## Hg2SeTe(110) surface (#26), film thickness 11.6 Å
DFT-PBEsol results
ionization energy: 5.08 eV